Calculated properties

CsKH2S2 (#6) was studied in PBEsol+D3(BJ) (remark: doubtful: it includes the strain energy of another functional's geometry), where its ΔE_mix vs. R3m KHS and R3m CsHS equals 26.53 meV/atom.